Computed values

crystal; space group; system; theory; remark; result
CuCoCl3; Cmc2_1; -; rev-vdW-DF2; -; formation energy per atom -0.58 eV per atom
C2H6N10O2; P-1; under 2 GPa pressure; DD-RSH-CAM; -; computed min. direct gap 6.183 eV
Mn2Fe3Al4; P-3m1; -; WC; -; "average DOS within approximately ±0.2 eV of the Fermi level 0.862 states/eV per atom; degree of spin polarisation around EF -25.57 %; maximum local spin moment 1.704 Bohr magnetons"
H5NCl2; Imm2; -; rev-vdW-DF2; -; "a-axis lattice constant 5.492 Å; cell parameter along the b axis 5.921 Å; lattice constant c 6.820 Å; crystal density 1.347 g/cm3; nearest-neighbor distance averaged over all atoms 1.235 Å"
CoPdSi2; Pmc2_1; -; PBEsol; -; formation energy per atom -0.65 eV per atom
NiAuPd3In; P-6m2; -; PET-OMat-S (machine-learned potential); -; compression modulus 143 GPa
NaTiTa2O6; Fm-3m; -; PBEsol; -; formation energy per atom -2.36 eV per atom
V5S4Se6; P3m1; -; PET-OMat-S (machine-learned potential); doubtful: it includes the strain energy of another functional's geometry; formation energy per atom -0.75 eV per atom
AuGe4GaSb4; P2; under 3 GPa pressure; PET-MAD-S 1.6 (machine-learned potential); doubtful: this method may have relaxed the cell to another structure than the given one; volume per atom 23.4 Å3/atom
SiCl2F3I; Cmce; under 2 GPa pressure; r2SCAN+D3(BJ); without LO-TO splitting; ω_max(Γ) 1030 cm⁻¹
ZrPt2Ga; P4_2/mmc; -; PBEsol; -; compression modulus 189 GPa
Ti2V2Si2C; Cm; under 9 GPa pressure; r²SCAN; -; "distance from silicon to the furthest atom in its first coordination sphere 3.046 Å; relative change in volume ΔV/V0 -5.258 %"